{"formula": "Ag2Sn3Pb", "sg": "Pn-3m", "xc": "PET-OMat-S (machine-learned potential)", "cell volume per atom [Å3/atom]": 26.9}
{"formula": "ordered CdBe2Se1.5Te1.5", "sg": "P3m1", "case": "(0001) in-plane biaxial strain of +2.4%", "xc": "GAM", "strain energy [meV atom⁻¹]": 7.130, "⟨σ_∥⟩ (tension positive) [GPa]": 1.994}
{"formula": "ordered NiGe0.5Si0.5", "sg": "P21", "xc": "HSE06", "calculated energy band gap [eV]": 0.00}
{"formula": "ReFe5Ni", "sg": "R3m", "xc": "r2SCAN", "calculated energy band gap [eV]": 0.00}
{"formula": "FrKGaAgCl6", "sg": "F-43m", "xc": "r2SCAN", "formation energy per atom [eV/atom]": -1.56}
{"formula": "Sc6Zn6SnSi2", "sg": "C2/m", "xc": "r2SCAN", "cell volume per atom [Å3/atom]": 17.8}
{"formula": "hexagonal HgO", "measured": "HgO (Pnma): band gap = 2.19 eV (photoconductivity)", "xc": "HSE06+D3", "calculated energy band gap [eV]": 2.68}
{"formula": "ZrTaPt8", "sg": "Cmmm", "xc": "r²SCAN-L", "near-Fermi-level density of states (DOS, window half-width ≈ 0.2 eV) [states/eV per atom]": 1.024}
{"formula": "TiMoAuAl5", "sg": "Pmm2", "xc": "HSE06", "K_0 [GPa]": 138}
{"formula": "ReW3S7Te", "sg": "P3m1", "xc": "HSE06+D3(BJ)", "calculated energy band gap [eV]": 0.00}
{"formula": "Mg3Y2Lu2Co2", "sg": "C2/m", "case": "42% unlike-species pairs, C2/m ordering", "xc": "PET-OMat-S (machine-learned potential)", "E − E(P2/m ordering) [meV atom⁻¹]": -8.066}
{"formula": "C2H6Cl5TaTe", "sg": "Cmc21", "xc": "DSH", "calculated E_g^dir [eV]": 3.955}